* rubidium tantalate (P6_3/mmc): DFT (r2SCAN) formation enthalpy -2.79 eV per atom
* CsTiTaO5 (Pnma): hybrid DFT (HSE06) formation enthalpy -2.91 eV per atom
* tetragonal moly disilicide(001) slab, slab: large: RPBE RPBE adsorption energy of C 1.84 eV, RPBE adsorption energy of O -0.11 eV, difference in energy of adsorption (C minus O) at the GGA-RPBE level 1.96 eV
* PdV2F12 (R-3): r2SCAN+U+rVV10 modulus of rigidity (G) 14 GPa, Young's modulus of elasticity 36 GPa